Simulation summary

[RPBE on r2SCAN geometries] Nb_Ta substitutional defect in amorphous Ta75Si25, sample mean, one value per site (remark: not checked against measurements; a learned potential made the glass; sites were chosen for an easy hop of the host's atom): binding energy to a neighbouring Ta vacancy (positive if they attract) = 0.04 eV, barrier to hop into a neighbouring Ta vacancy = 0.50 eV, activation energy of the vacancy hop relative to Ta's own (barrier difference less binding) = -0.12 eV
[LAK on r2SCAN geometries] non-crystalline In–Ga–Zn oxide with [In]:[Ga]:[Zn] = 2:3:1, O atom (bonded to 1 In, 1 Ga and 1 Zn at 1.90 to 2.15 Å), pristine, quenched model 3 (remark: such values missed their lab check; a learned potential made the glass): quadrupole coupling C_Q of ¹⁷O = 2.61 MHz
[r2SCAN+rVV10//rev-vdW-DF2] reaction Rh(acac)(cod)* → Rh(acac)* + cod* on Rh(111) precovered with 5.1 H per nm², 1.57 nm² cell, acac: acetylacetonate, cod: 1,5-cyclooctadiene (remark: the same calculation in rev-vdW-DF2 missed its lab check on clean surfaces' barriers; the clean surface's value is doubtful; only an estimate, as no saddle converged; the slab's lower magnetic state isn't used; it binds differently on the clean surface): energy of the transition state less that on the clean surface, both relative to the gas = 0.77 eV
[r2SCAN+rVV10] GaN(10-10) with full NH2 coverage of the surface Ga sites and full H coverage of the surface N sites (one per site), reaction N-GaMe2* + NH2 → N-GaMe(NH2)* + Me (ligand's substitution by a radical; following N-H* + GaMe3 → N-GaMe2* + CH4; the grafted Ga is bonded to one N and one NH2 of the surface), lateral cell area of 0.99 nm²: length of the new Ga-N bond in the product = 1.91 Å
[RPBE//rev-vdW-DF2] Pt(CO)* → Pt* + CO* on the Si-terminated PtSi(011) surface (b < a < c setting) with 15.8 Si nm⁻² preadsorbed, lateral cell area: 1.58 nm² (remark: the search may have missed a lower arrangement of the layer): energy of the transition state less that on the clean surface, both relative to the gas = -1.00 eV
[r2SCAN molecular dynamics] Cl-passivated Si(111) (one Cl per top-layer Si) after substitution of F for Cl at 7.8 nm⁻², recoil ejection of F from the surface, 1.15 nm² slab at 0 K, outermost F with 1 bond to substrate Si, launched at 6.741 eV along the outward normal, single run: kinetic energy of the F along the normal (at 6.85 fs) = 4.94 eV, kinetic energy of the F along the normal (at 15.34 fs) = 2.92 eV, kinetic energy of the F along the normal (at 26.68 fs) = 1.56 eV, kinetic energy of the F along the normal (at 39.22 fs) = 0.94 eV, kinetic energy of the F along the normal (at 58.15 fs) = 0.60 eV
[r2SCAN+rVV10//rev-vdW-DF2] decomposition of surface-bound HCOOH to surface-bound COOH and H on Ru(0001) with 5.9 coadsorbed CH3 per nm², lateral cell area: 1.02 nm² (remark: not checked against measurements): reaction energy (each species adsorbed separately) = -0.89 eV
[r2SCAN+rVV10] hydroxylated hexagonal La2O3(0001), with 10.0 OH per nm², Al atom (in C4H10AlO; bonded to O and C, and to 2 O of the surface) of the adsorbed product of the step O-H* + AlMe2(OiPr) → O-AlMe(OiPr)* + CH4, coverage 0.83 per nm² (remark: one of several forms of this termination; the surface is metastable, as it has a lower form; the product may have lower forms): bond length Al-O = 1.79 Å, bond length Al-C = 1.97 Å, shortest bond length Al-O (to the surface) = 1.76 Å, longest bond length Al-O (to the surface) = 1.80 Å, height above the adsorbate-free surface's top heavy atom = 0.8 Å
[HSE06 on r2SCAN geometries] non-crystalline In–Ga–Zn oxide with [In]:[Ga]:[Zn] = 3:2:1, In atom (bonded to 5 O; to 6 O without the defect; 3.51 Å from the defect) at an O vacancy (charge +2; the missing O was bonded to 2 In and 1 Ga; nearest metals Ga at 2.3 Å, In at 2.5 Å, In at 2.6 Å, Zn at 2.9 Å and In at 3.1 Å) (remark: such values missed their lab check, which had only other elements; a learned potential made the glass; the sign means little, as η is near 1): quadrupole coupling C_Q of ¹¹⁵In = 223 MHz
[HSE06 ΔSCF on r2SCAN+rVV10 geometries] hydroxylated monoclinic HfO2(-111) slab carrying 2.3 terminal OH groups, 2.3 bridging OH groups and 2.3 H2O molecules per square nanometer of surface, Xe atom (no bond to the surface) of reacted XeF2 (split into Xe (with no bond to the surface) and 2 × F (on Hf)), 0.76 nm⁻² coverage (remark: not checked against measurements; other products may be lower): core-level Xe 3d5/2 binding-energy shift (relative to Xe bonded to 2 F in gaseous XeF2) = -4.26 eV
[BEEF-vdW on rescaled rev-vdW-DF2 geometries] interstitial B in the Cu(100) subsurface, B areal density 1.7 nm⁻², energetically preferred site in the top 2.15 Å of the solid (remark: the same calculation in rev-vdW-DF2 missed its lab check on pure metals; a host atom moved far off its site; metastable, as a structure with a displaced host atom lies lower): absorption energy (B taken from gaseous BH3 minus 3/2 H2, negative if exothermic) = 0.52 eV, energy relative to B on the surface = 0.28 eV
[DD-PBE0 on HSE06 geometries] bixbyite In2O3 (space group Ia-3, No. 206), defect pair of a Ge-on-In substitution and a Mg-on-In substitution, charge +1, spin 1/2, on the In site with 6 O at a mean 2.18 Å and the In site with 6 O at a mean 2.19 Å, about C1 symmetry, nucleus: In with 5 O at 2.09 to 2.19 Å, 2.6 Å from the atom with the most spin (remark: a lower, rearranged state exists; the isotropic part lacks core polarization): isotropic ¹¹⁵In hyperfine coupling a = -183 MHz, axial ¹¹⁵In hyperfine coupling b (A∥ = a + 2b) = 1.40 MHz
[rev-vdW-DF2] SiHI2/Si-terminated TaSi2(10-12) with an Br precoverage of 7.9 nm⁻², lateral cell area: 1.53 nm² (remark: the surface itself rearranges; the layer has a lower arrangement that the search missed; may include a further rebuilding of the surface): net Bader charge on the adsorbate = -0.02 e, work function change on adsorption = -0.03 eV, highest harmonic wavenumber of the adsorbate = 2174 cm-1
[ωB97M-V on a saddle from the learned potential OrbMol-v2] gas-phase oxidative addition Cu(hfac) + HI → CuH(hfac)I, hfac: hexafluoroacetylacetonate (remark: not checked against measurements; DFT didn't confirm this saddle): transition-state electronic energy relative to the separated reactants (triplet path) = 239.4 kJ/mol
[r2SCAN+rVV10//rev-vdW-DF2] H abstraction from SiH(CH3)3* forming Si(CH3)3* and H* on Mo(110) functionalized with 2.3 acac per nm², 1.75 nm² cell, acac: acetylacetonate (remark: the same calculation in rev-vdW-DF2 missed its lab check on clean surfaces' barriers; the layer has a lower arrangement that the search missed; the clean surface's value is doubtful; the clean surface's cell may differ in width): energy of the transition state less that on the clean surface, both relative to the gas = 0.36 eV
[HSE06 ΔSCF on r2SCAN geometries] amorphous Ga-Zn oxide (Ga:Zn = 1:5), nearest metal to an H on metal at an O vacancy holding two H (charge +2) (remark: not checked against measurements; a learned potential made the glass; some sites include a lasting rearrangement of the glass): scatter (1σ) of the core-level Ga 2p binding-energy shift (over 4 sites where that is Ga) = 0.15 eV